Computed values

N4 Nb1 O4 Ta3 in Cm, #8 ((100)-plane biaxial strain: -3%, cell clamped out of plane) was studied in DFT-PBEsol, where its average electron effective mass equals 0.73 m₀.
In experiments on Si3N4 (amorphous), the electron mass is 0.5 m_e (film, approximate value). α-trisilicon tetranitride was studied in DFT-PBEsol, where its average electron effective mass equals 0.70 m₀.
Within DFT-PBEsol, La1 Lu1 O8 Ta2 in C2, #5 (ε<sub>biax</sub> = -3.6% in the (100) plane) is found to have an average electron effective mass of 1.28 m₀.
Within rev-vdW-DF2, Ge1 Mg1 O6 Sn2 in R3, #146 (remark: doubtful) is found to have an average electron effective mass of 1.37 m₀.
In3AlP4 in Cm (on the lattice of Ga3AlP4) was studied in DFT-r2SCAN, where its average electron effective mass equals 0.33 m₀.
Within DFT-PBE, Cd3 S4 Zn1 in P3m1, #156 (ε<sub>biax</sub> = -1.2% in the (0001) plane) is found to have an average electron effective mass of 0.13 m₀.
Ba2 O6 Ti1 Zr1 in P4/mmm, #123 (pressurized to 2 GPa) was studied in PW91 (remark: doubtful), where its average electron effective mass equals 0.71 m₀.
Within GFN1-xTB (tight binding), Mo1 Se8 W3 in P-6m2, #187 (ε<sub>biax</sub> = -1% in the (0001) plane) is found to have an average electron effective mass of 0.80 m₀.
Within DFT (LDA), Al1 Bi1 O6 Sc2 in R3, #146 is found to have an average electron effective mass of 0.92 m₀.
When SiO2 (amorphous) is measured, the electron mass is 0.5 m_e (film, tunnelling effective mass, thermally grown thin oxide, Fowler-Nordheim tunnelling). Within DFT-PBEsol, SiO2 in Ima2 (+0.5% biaxial strain in the (001) plane) is found to have an average electron effective mass of 0.60 m₀.
Within DFT-PBEsol, In2GeSiO7 in Cm (-2.25% biaxial strain in the (001) plane, other dimensions held) is found to have an average electron effective mass of 0.31 m₀.
Within DFT-PBEsol, hafnium zirconate in P2<sub>1</sub>, #4 is found to have an average electron effective mass of 1.33 m₀.
Experiment gives GaP (F-43m) an electron mass of 0.25 m_e (n-type, cyclotron mass, B along [100], pulsed-field cyclotron resonance). Within DFT-PBE, wurtzite GaP in P63mc (-0.8% biaxial strain in the (10-10) plane) is found to have an average electron effective mass of 0.18 m₀.
Within GFN1-xTB (tight binding), O8 Ti3 Zr1 in Cmmm, #65 (ε<sub>biax</sub> = -0.8% in the (010) plane) (remark: doubtful) is found to have an average electron effective mass of 1.55 m₀.
Within AM05, a sheet of VReS4 (+1% biaxial strain in its plane) is found to have an average electron effective mass of 0.52 m₀.
Within RPBE, CsCuTiN2 in P-4m2 is found to have an average electron effective mass of 0.58 m₀.
Within DFT-PBE, Ba3Ti2ZrO9 in Cmmm is found to have an average electron effective mass of 0.66 m₀.
Within RPBE, RbSrI3 in Pnma is found to have an average electron effective mass of 0.70 m₀.
Pb2HfTiO6 in Imm2 was studied in LAK, where its average electron effective mass equals 1.07 m₀.
Within DFT-PBEsol, Ba2 O6 Pb1 Zr1 in P4/mmm, #123 ((110)-plane biaxial strain: +1%, cell clamped out of plane) is found to have an average electron effective mass of 0.28 m₀.
Within DFT-PBE, a sheet of Bi2Sb4Te9 (-1% biaxial strain in its plane) is found to have an average electron effective mass of 0.10 m₀.
Within PBEsol+D3(BJ), CsCl-type CsBr in Pm-3m is found to have an average electron effective mass of 0.40 m₀.
K4 P2 Zn1 in C222<sub>1</sub>, #20 (ε<sub>biax</sub> = +1.5% in the (001) plane) was studied in DFT-PBEsol, where its average electron effective mass equals 0.24 m₀.
Within DFT-PBE, lithium bismuthate in R-3c, #167 is found to have an average electron effective mass of 0.47 m₀.
Within PW91, a two-dimensional crystal of Ga2 S1 Se1 is found to have an average electron effective mass of 0.19 m₀.
Nb1 O5 Ta1 in Pmn2<sub>1</sub>, #31 was studied in DFT (LDA), where its average electron effective mass equals 0.49 m₀.
Within DFT-PBEsol, K2 P1 Pb2 Sb1 in P3m1, #156 (remark: doubtful: the gap is so narrow that the bands may be inverted) is found to have an average electron effective mass of 0.26 m₀.
Within DFT-r2SCAN, Nb1 O6 Rb2 V1 in Fm-3m, #225 (remark: doubtful) is found to have an average electron effective mass of 0.44 m₀.
Within DFT-PBEsol, Na4PbO4 in P-1 (on the lattice of Na4SnO4) is found to have an average electron effective mass of 0.37 m₀.
Within AM05, Ge1 N4 Si2 in Pm, #6 ([001] axis strained uniaxially by -2%) is found to have an average electron effective mass of 0.41 m₀.
Within revPBE, YSc4In3N8 in Pm (+2% biaxial strain in the (001) plane, other dimensions held) is found to have an average electron effective mass of 0.35 m₀.
Within PBEsol+D3, Cd1 Te3 Zn2 in P3m1, #156 ([1-100] axis strained uniaxially by +1%) is found to have an average electron effective mass of 0.06 m₀.